OsCs2O2F4(010) surface (C2/m), film thickness 9.5 Å by hybrid DFT (HSE06) → mean distance to the closest neighbouring atom 2.106 angstrom, z_max − z_min of the slab's atomic positions 9.159 angstrom, closest atom–atom distance 1.723 angstrom
Lu2Te3(11-20) surface (R-3), film thickness 11.0 Å by hybrid DFT (HSE06) → mean distance to the closest neighbouring atom 2.939 angstrom, z_max − z_min of the slab's atomic positions 10.55 angstrom, closest atom–atom distance 2.846 angstrom
Fe5Si(110) surface (P4/mmm), film thickness 7.9 Å by DFT (r2SCAN) → mean distance to the closest neighbouring atom 2.424 angstrom, z_max − z_min of the slab's atomic positions 6.703 angstrom, closest atom–atom distance 2.403 angstrom
CoTiGe(100) surface (Pnma), film thickness 12.3 Å by DFT (r2SCAN) → mean distance to the closest neighbouring atom 2.385 angstrom, z_max − z_min of the slab's atomic positions 11.37 angstrom, closest atom–atom distance 2.307 angstrom
Zn2Ni3W(110) surface (P4/mmm), film thickness 11.3 Å by DFT (r2SCAN) → mean distance to the closest neighbouring atom 2.480 angstrom, z_max − z_min of the slab's atomic positions 9.651 angstrom, closest atom–atom distance 2.416 angstrom
WFe5Si4, (110) thin film, slab thickness of about 8 Å, indexed in the ordered cell, Fe atoms nearest the surface replaced with Os by DFT-PBEsol → mean distance to the closest neighbouring atom 2.376 angstrom, vertical distance between the top and bottom atoms 6.855 angstrom, distance from a substituted site to the nearest host atom in the film 2.384 angstrom
Cu5Au(100) surface (Cmmm), film thickness 11.0 Å by DFT (r2SCAN) → mean distance to the closest neighbouring atom 2.520 angstrom, z_max − z_min of the slab's atomic positions 9.366 angstrom, closest atom–atom distance 2.459 angstrom
La2NTe(001) surface (P4/nmm), film thickness 9.3 Å by DFT (r2SCAN) → mean distance to the closest neighbouring atom 2.557 angstrom, z_max − z_min of the slab's atomic positions 6.121 angstrom, closest atom–atom distance 2.164 angstrom
PtRh, (10-11) thin film, approx. thickness: 9 Å, orientation: {533} (parent cubic basis), substitution: Ni for outermost Pt by DFT-PBEsol → mean distance to the closest neighbouring atom 2.600 angstrom, vertical distance between the top and bottom atoms 8.178 angstrom, distance from a substituted site to the nearest host atom in the film 2.475 angstrom
MnMo2V6(001) surface (C2/m), film thickness 12.6 Å by DFT (r2SCAN) → mean distance to the closest neighbouring atom 2.442 angstrom, z_max − z_min of the slab's atomic positions 11.66 angstrom, closest atom–atom distance 2.317 angstrom
AlGa2Mg3, (010) thin film, t_film ≈ 7 Å, surface ∥ parent {001}_tet, In replacing the outermost Mg by DFT-PBEsol → mean distance to the closest neighbouring atom 2.820 angstrom, vertical distance between the top and bottom atoms 4.987 angstrom, distance from a substituted site to the nearest host atom in the film 2.823 angstrom
orthorhombic KCN(001) surface (Pmmn), film thickness 21.1 Å by hybrid DFT (HSE06) → mean distance to the closest neighbouring atom 1.720 angstrom, z_max − z_min of the slab's atomic positions 19.47 angstrom, closest atom–atom distance 1.166 angstrom
Ir2TiScLa(100) surface (I-4m2), film thickness 6.4 Å by DFT (r2SCAN) → mean distance to the closest neighbouring atom 2.640 angstrom, z_max − z_min of the slab's atomic positions 4.459 angstrom, closest atom–atom distance 2.434 angstrom
Ag2GeSTe2 (Cmc21), (010) surface, 3.6 Å film by hybrid DFT (HSE06) → mean distance to the closest neighbouring atom 2.396 angstrom, z_max − z_min of the slab's atomic positions 2.354 angstrom, closest atom–atom distance 2.137 angstrom
Ag3Au2(001) surface (Immm), film thickness 14.3 Å by DFT (r2SCAN) → mean distance to the closest neighbouring atom 2.853 angstrom, z_max − z_min of the slab's atomic positions 12.88 angstrom, closest atom–atom distance 2.824 angstrom
NbRh (Pmma), (110) surface, 3.7 Å film by DFT (r2SCAN) → mean distance to the closest neighbouring atom 2.399 angstrom, z_max − z_min of the slab's atomic positions 3.386 angstrom, closest atom–atom distance 2.291 angstrom
Au5Ni, (100) thin film, t_film ≈ 13 Å, surface ∥ parent {100}_tet, Cu replacing the outermost Au by DFT-PBEsol → mean distance to the closest neighbouring atom 2.580 angstrom, vertical distance between the top and bottom atoms 10.92 angstrom, distance from a substituted site to the nearest host atom in the film 2.459 angstrom
Sc2Rh6B (Fm-3m), (111) surface, 13.7 Å film by DFT (r2SCAN) → mean distance to the closest neighbouring atom 2.213 angstrom, z_max − z_min of the slab's atomic positions 11.48 angstrom, closest atom–atom distance 2.034 angstrom
Ag4SiSe4(010) surface (Cm), film thickness 17.6 Å by DFT (r2SCAN) → mean distance to the closest neighbouring atom 2.450 angstrom, z_max − z_min of the slab's atomic positions 17.31 angstrom, closest atom–atom distance 2.243 angstrom
Ti2Mo6Al (C2/m), (110) surface, 8.3 Å film by DFT (r2SCAN) → mean distance to the closest neighbouring atom 2.540 angstrom, z_max − z_min of the slab's atomic positions 7.487 angstrom, closest atom–atom distance 2.424 angstrom
GaCo4Sc5(110) surface (P4/mmm), film thickness 8.8 Å by DFT-PBEsol → mean distance to the closest neighbouring atom 2.576 angstrom, z_max − z_min of the slab's atomic positions 6.909 angstrom, closest atom–atom distance 2.446 angstrom
Sc2SiS(11-20) surface (R-3m), film thickness 7.4 Å by DFT (r2SCAN) → mean distance to the closest neighbouring atom 2.569 angstrom, z_max − z_min of the slab's atomic positions 6.029 angstrom, closest atom–atom distance 2.544 angstrom
Mg3PdCu (Cmcm), (100) surface, 4.5 Å film by DFT (r2SCAN) → mean distance to the closest neighbouring atom 2.604 angstrom, z_max − z_min of the slab's atomic positions 2.868 angstrom, closest atom–atom distance 2.583 angstrom
Zn4Ni2Y(001) surface (P42/mnm), film thickness 8.0 Å by DFT (r2SCAN) → mean distance to the closest neighbouring atom 2.491 angstrom, z_max − z_min of the slab's atomic positions 6.067 angstrom, closest atom–atom distance 2.442 angstrom